First-principles data

hexagonal NaBC (P6_3/mmc) by PET-MAD-S 1.6 (machine-learned potential) → E_form -0.16 eV atom⁻¹
AgSiAs (R3m) by RPA@r²SCAN → E_form 0.09 eV atom⁻¹
cubic BaGa2 (Fd-3m) by MS-PBEl → E_form -0.40 eV atom⁻¹
monoclinic ordered Mg0.25Hg0.25Zn0.25Cd0.25Te (Cm) by BEEF-vdW → E_form -0.44 eV atom⁻¹
orthorhombic ordered ZnTe0.2Se0.8 (Immm) by MACE-MPA-0 (machine-learned potential) → E_form -0.38 eV atom⁻¹
tetragonal Zr8Co2NiPd (P422) by mBEEF → E_form -0.34 eV atom⁻¹
trigonal NaLaTe2 (P-3m1) by PET-OMat-S (machine-learned potential) → E_form -1.39 eV atom⁻¹
cubic Ba2CaSeO6 (Fm-3m) by PBEsol+D3(BJ) → E_form -2.37 eV atom⁻¹
orthorhombic Ti3MoSi2 (Fmm2) by PBEsol → E_form -0.69 eV atom⁻¹
rhombohedral InAlTe3 (R3c) by PBEsol → E_form -0.26 eV atom⁻¹
tetragonal Hf2ZrAl (P4/mmm) by MACE-MPA-0 (machine-learned potential) → E_form -0.26 eV atom⁻¹
rhombohedral MnVF6 (R-3) by BLYP (remark: doubtful: it includes the strain energy of another functional's geometry) → E_form -2.82 eV atom⁻¹